Computed values

## Si2H6* + Cl* → SiH3SiH2* + HCl* on Si-terminated Mo3Si(110)
RPBE//rev-vdW-DF2 results
remark: not checked against measurements; an adsorbate has partly split
reaction energy with each species adsorbed separately: 0.41 eV

## V_O in a-Ga-Zn-O (Ga:Zn = 5:1), 174-atom sample no. 8
HSE06 + transition-state theory with r2SCAN prefactors results
remark: a learned potential made the glass; not checked against measurements
log D (base 10, D in cm²/s) for the +2 charge state at 100 °C: -26.6
log D (base 10, D in cm²/s) for the +2 charge state at 200 °C: -21.2
log D (base 10, D in cm²/s) for the +2 charge state at 300 °C: -17.7
log D (base 10, D in cm²/s) for the +2 charge state at 400 °C: -15.3

## Fe (#229), nitrogen at an interstitial site, ferromagnetic, under 1 bar each of NH3 and H2, if no compound forms
RPBE results
remark: this method missed its lab check on heats of solution
common logarithm of the equilibrium N-to-host atom ratio in solid solution at 100 °C: -9.4
common logarithm of the equilibrium N-to-host atom ratio in solid solution at 400 °C: -4.4

## Ni(acac) adsorbed on Al/Ni-terminated NiAl(110) precovered with 6.4 O per nm², 0.94 nm² cell, acac: acetylacetonate
RPBE//rev-vdW-DF2 results
remark: the same calculation in rev-vdW-DF2 missed its lab check on clean surfaces; the surface itself rearranges; the search may have missed a lower arrangement of the layer
formation energy referenced to solid Ni and gas-phase CH4, H2O and H2: 5.92 eV
change in adsorbate binding energy from the clean surface (positive = weakened, negative = strengthened): -0.31 eV

## RuCp2 adsorbed on bare monoclinic HfO2(-111), coverage 0.76 per nm², intact
RPBE-D3//r2SCAN+rVV10 results
remark: not checked against measurements
binding energy to the surface (negative if bound): -0.76 eV

## gas-phase dissociative ionization e⁻ + AlMe2(OH) → AlMe(OH) + CH3⁺ + 2 e⁻
B2GP-PLYP-D3(BJ)//ωB97X-D3(BJ) results
remark: not checked against measurements
Eth (thermochemical, 0 K): 13.22 eV

## the reaction cyclo[CCH(O)CH2CH2CCHCHCH]* → cyclo[C(O)CCHCHCHCCH2CH2]* + H* on Rh(211)
RPBE//rev-vdW-DF2 results
forward activation barrier from the adsorbed reactant: 0.66 eV

## gas-phase dissociation MoO2Cl2(py) → MoO2Cl(py) + Cl, py: pyridine
ωB97M-V//ωB97X-D3(BJ) results
remark: not checked against measurements
bond strength (BDE, 0 K): 3.16 eV

## a-Si3N4 with 4.3 NH2/nm² and 4.3 NH/nm², reaction N-H* + HfCp2Cl2 → N-Hf(C5H5)Cl2* + CpH (HfCp2Cl2 = dichlorobis(cyclopentadienyl)hafnium), 1.16 nm² cell
rev-vdW-DF2//r2SCAN+rVV10 results
remark: r2SCAN+rVV10 missed its lab check on barriers; a higher saddle may lie on the way; its edge-sharing tetrahedra may be unusually reactive; one patch of a glass that a learned potential made; the adsorbed and transition states count from slightly different forms of the surface; the slab has a lower form
activation barrier relative to the adsorbed state: 1.70 eV

## one rhodium atom on free-standing monolayer 1H-MoS2 with a vacancy of one molybdenum and all its six sulfur neighbours
RPBE on r2SCAN+rVV10 geometries results
remark: the same calculation in r2SCAN+rVV10 missed its lab check; includes a lasting relaxation of the sheet; the empty opening is metastable
−ΔE_ads at the most stable site, relative to the free atom: 6.57 eV
ΔE at the most stable site, relative to an adatom on the defect-free sheet: -4.21 eV

## wurtzite GaN with In on 33.3% of the cation sites, (0001) film at -3% biaxial strain, one quasi-random Ga32In16N48 cell
r2SCAN+rVV10 results
average Bader charge of Ga: 1.67 e
average Bader charge of In: 1.57 e
average Bader charge of N: -1.63 e

## Cl-terminated Si(001)-(2×1) with one subsurface C atom directly below the reaction site, reaction H(g) + Cl* → HCl(g) (abstraction by a radical) at a surface Si atom, 2.36 nm² cell
r2SCAN+rVV10 results
remark: not checked against measurements
adsorption energy prior to reaction, negative for binding: -0.07 eV
energy change on going from the separated reactants to the separated products: -0.37 eV
E_rxn with the gaseous product still adsorbed, relative to the separated reactants: -0.59 eV
desorption energy E_des (gaseous product): 0.22 eV